We ran r²SCAN on Al2 Co1 Pt1 (P21, no. 4) and found that its mean density of states in a window of roughly ±0.4 eV centred on EF is 0.291 states/eV per atom, its spin polarisation near the Fermi level is -23.07 %, its G_VRH is 98.13 GPa, its Young's modulus (Voigt–Reuss–Hill average) is 248.3 GPa, its maximum atom-resolved spin moment is 1.219 μB and its formation energy referenced to the P213 phases of PtAl and CoAl is -29.45 meV/atom.
We ran PBEsol on a neutral Zr vacancy in ZrTi3C2S2 (P3m1) (32-atom cell) and found that its mean density of states in a window of roughly ±0.4 eV centred on EF is 0.319 states/eV per atom.